Within RPBE//r2SCAN+rVV10, the reaction 1/2 Cl2(g) → Cl(surface) on initially bare Al(111), after adsorbing 10.9 Cl per nm² (0.83 nm² cell) (remark: r2SCAN+rVV10 missed its lab check; a rebuilt layer, which a real surface needn't reach) is found to have a mean reaction energy (from zero up to this coverage) of -1.88 eV and a mean reaction energy (from 7.3 per nm² up to this coverage) of -1.84 eV. Within r2SCAN+rVV10//rev-vdW-DF2, the conversion of adsorbed RhCl(CO)2 and adsorbed AlI2 into adsorbed Rh(CO)2 and adsorbed AlClI2 on Al/Rh-terminated RhAl(110) (remark: this method puts whole depositions too far uphill; a pose with a barely broken bond is lower) is found to have a reaction energy (each species adsorbed separately) of -0.73 eV. Within r2SCAN+rVV10, a w-Al0.67Sc0.33N(0001) capacitor (Pt(001) electrodes, shorted, V = 0) (8 cation layers, cation-ordered alloy with the minority species in zigzag chains, face-centered cubic Pt strained into lattice match with the film, sharp-interface monodomain model, layers indexed from the interface at the tail of P) (remark: not checked against measurements; the electrode is strained by up to 5.8%) is found to have a mean cation Bader charge in cation plane 7 of 2.23 e and a mean cation Bader charge in cation plane 8 of 2.18 e. the ligand-exchange pathway from TiCl4 + AlI3 to TiCl3I + AlClI2 in the gas phase was studied in PW6B95-D3(BJ)//ωB97X-D3(BJ) (remark: not checked against measurements), where its reaction enthalpy at 298 K equals -0.3 kJ/mol. Within RPBE//r2SCAN+rVV10, the reaction Zn(acac)* + F* + Hacac(g) → Zn(acac)2* + HF(g) at a top Zn atom (originally bonded to 5 F) on (110) ZnF2 (periodic surface cell, 1.65 nm² in area) (remark: not checked against measurements; a state may be metastable; crowded by its periodic images) is found to have a reaction energy of the ligand's uptake of 1.82 eV. Within HSE06-D3(BJ)//r2SCAN+rVV10, the reaction In(CH3)3(g) → In(CH3)2* + CH3* (dissociative adsorption; In(CH3)2 goes to the N rest atom and CH3 to the Ga adatom) at an adatom and the nearest rest atom (bare Ga and bare N) on clean GaN(000-1) 2x2, Ga adatom model (slab model with a 1.05 nm² lateral cell) (remark: not checked against measurements) is found to have an adsorption energy before reaction (negative if bound) of -2.80 eV and a reaction energy (from the separated reactants to the product) of -3.96 eV. Within r2SCAN ΔSCF on r2SCAN+rVV10 geometries, a Cl atom (bonded to B, and to Si of the surface; one of 3 alike) of intact adsorbed BCl3 on bare (0001)-oriented β-Si3N4 surface (coverage = 0.67/nm2) (remark: not checked against measurements; the surface is metastable, as it has a lower form; at best metastable, as a reacted form is lower) is found to have a core-level Cl 2p3/2 binding-energy shift (relative to Cl bonded to B in gaseous BCl3) of -0.16 eV, an initial-state part of the Cl 2p3/2 shift (relative to Cl bonded to B in gaseous BCl3) of 1.61 eV and a final-state (screening) part of the Cl 2p3/2 shift (relative to Cl bonded to B in gaseous BCl3) of -1.77 eV. Within ωB97M-V//ωB97X-D3(BJ), the gas-phase ion-pair formation e⁻ + InMe(nBu) → In(nBu)⁺ + CH3⁻ + e⁻ (remark: not checked against measurements) is found to have a thermochemical threshold energy at 0 K of 7.98 eV. Within ωB97M-V//ωB97X-D3(BJ), the gas-phase dissociation ZrMeF3⁺ → ZrMeF2 + F⁺ (remark: not checked against measurements) is found to have a dissociation energy at 0 K of 14.52 eV. V3GeC in Cmcm (r2SCAN structure, axes a < c < b) was studied in r2SCAN + spin-orbit coupling + Boltzmann transport with a constant mean free path (remark: the same calculation in r2SCAN missed its lab check; so anisotropic that a polycrystal's value can lie far from the mean), where its ordinary weak-field Hall coefficient at 295 K (negative if electron-like) (field along a) equals -0.672 ×10⁻¹⁰ m³/C, its ordinary weak-field Hall coefficient at 295 K (negative if electron-like) (field along b) equals 0.037 ×10⁻¹⁰ m³/C, its ordinary weak-field Hall coefficient at 295 K (negative if electron-like) (field along c) equals -8.09 ×10⁻¹⁰ m³/C and its ordinary weak-field Hall coefficient at 295 K (negative if electron-like) (averaged over directions) equals -2.91 ×10⁻¹⁰ m³/C. Within HSE06 hybrid DFT, oxygen vacancy near the a-HfO2/a-In3GaZn2O8 interface (site in the amorphous In3GaZn2O8 film, 0.5 Å off interface 1, bonds to 1 gallium, 1 hafnium and 1 zinc) (remark: one site in one model) is found to have a net spin moment (charge state 0) of 0.00 μB and a shortest distance across the vacancy, Ga-Zn (charge state 0) of 2.48 Å. Within transition-state theory on optB88-vdW//r2SCAN+rVV10, the reaction [C4H7O]* + Ru(EtCp)2 → EtCp* + [C4H7O]Ru(EtCp)* (Ru(EtCp)2 = bis(ethylcyclopentadienyl)ruthenium) at a full inhibitor layer of butanal (bound by butanal → C4H7O* + ½ H2; 5.9 per nm²) on pristine Mo(110) (at a gas pressure of 10 Pa, in a 1.54 nm² simulation cell) (remark: not checked against measurements; from a constrained structure, not a true saddle; the final products' energy is unknown; with estimated vibrations) is found to have a log10 of the net rate per site in s⁻¹, ignoring competing reactions (150 °C) of -91.6, a log10 of the net rate per site in s⁻¹, ignoring competing reactions (250 °C) of -74.4 and a log10 of the net rate per site in s⁻¹, ignoring competing reactions (350 °C) of -62.6. Within rev-vdW-DF2, the Al-terminated θ-CuAl2(001) slab with one Ta-for-Al substitution in its top atomic layer (remark: this method missed its lab check on pure metals) is found to have a substitution energy (Ta taken from solid Ta, Al returned to solid Al) of 1.30 eV and a segregation energy (from the like site 4.7 Å deep, negative if this site is favored) of 0.82 eV. the gas-phase dissociative ionization e⁻ + EtCOOH → CH3CH2CO2⁺ (rearranged) + H + 2 e⁻ (parent molecule: propionic acid) was studied in CCSD(T)//ωB97X-D3(BJ), where its thermochemical threshold energy at 0 K equals 11.62 eV. One NO molecule in hydrogen-free a-SiOC containing 9 at.% carbon (Si42C10O64 cell) (lowest-energy solute site in one amorphous cell, centred 3.12 Å from the nearest atom of the solute-free host, minimum solute–host separation r(N–O) = 2.96 Å) was studied in r2SCAN+rVV10 (remark: not checked against measurements; the glass is a bond-switching model; the search can miss sites where the gas takes an electron or reacts), where its solution energy (from the free gas, negative if bound) equals -0.35 eV and its zero-point correction to the solution energy equals 0.03 eV. NH2N adsorbed on Ru(10-15) was studied in rev-vdW-DF2 (remark: this method missed its lab check), where its formation energy (against NH3(g) and H2(g)) equals 0.42 eV. Within scalar-relativistic LDA, an isolated neutral O–Ar atom pair (lowest electronic state found, head-on collision, vs. center-of-mass energy) (remark: not checked against measurements) is found to have a distance of closest approach (at 1 eV) of 1.448 Å, a distance of closest approach (at 3 eV) of 1.299 Å, a distance of closest approach (at 10 eV) of 1.120 Å, a distance of closest approach (at 30 eV) of 0.944 Å, a distance of closest approach (at 100 eV) of 0.743 Å and a distance of closest approach (at 300 eV) of 0.552 Å. Within r2SCAN meta-GGA, interstitial H in a non-crystalline In-Ga-Zn mixed oxide (In:Ga:Zn = 1:4:1 by moles of metal) (average of all samples) (remark: a learned potential made the glass; not checked against measurements; the RPA puts such levels lower in energy) is found to have a transition level below conduction band (+1/-1, between each charge's most stable site, counting only the hydride at -1) of -0.67 eV. Within r2SCAN meta-GGA, an interstitial O2 molecule in 2:1:1 amorphous In-Ga-Zn oxide (ratio In:Ga:Zn) (charge 0, as a triplet O2 molecule, with O bonded to In at 2.43 Å, and O bonded to no metal) (remark: a learned potential made the glass) is found to have a O-O bond length of 1.219 Å, a highest harmonic wavenumber of the defect's atoms, with the host held of 1458 cm-1 and a mean Bader charge of that O of -0.08 e. an isolated Co adatom on Co(0001) with 0.25 ML of Mg substituted into the surface layer was studied in transition-state theory on r2SCAN+rVV10 with RPBE's prefactor (remark: not checked against measurements; the added element's arrangement is assumed), where its rate per path of hopping in the easiest direction (25 °C) equals 3.6e-05 s⁻¹, its rate per path of hopping in the easiest direction (100 °C) equals 0.10 s⁻¹, its rate per path of hopping in the easiest direction (250 °C) equals 910 s⁻¹ and its rate per path of hopping in the easiest direction (400 °C) equals 140000 s⁻¹. Within HISS, chlorine incorporated in place of oxygen in the amorphous InGaZnO4 network (EF = EC, μ = ½E(Cl2) and ½E(O2), site with original d(O–Ga) = 1.86 Å, d(O–Zn) = 1.97 Å, d(O–In) = 2.21 Å) (remark: a learned potential made the glass; not checked against measurements; one site in one model) is found to have a formation energy (charge +1) of 2.58 eV. Within HSE06 ΔSCF on r2SCAN geometries, a Sn-on-Si substitution in sinoite (Si2N2O) (charge 0, atom: N with 2 Si at 1.70 Å and 1 Sn at 1.97 Å, 2.0 Å from the defect) (remark: such values missed their lab check) is found to have a core-level N 1s binding-energy shift (relative to the perfect crystal) of -0.21 eV. initially bare wurtzite ZnO(10-10), after replacing 1.5 O per nm² by 2 F each (1.34 nm² cell) was studied in HSE06//r2SCAN+rVV10, where its shift of the vacuum level from the unmodified surface (against the potential deep in the slab) equals 0.46 eV. rock-salt MgO with 1 Be for Mg in 16 formula units ((001) film at -1% biaxial strain, space group Cm) was studied in HSE06 on r2SCAN+rVV10 geometries (remark: not checked against measurements), where its computed band gap equals 6.65 eV.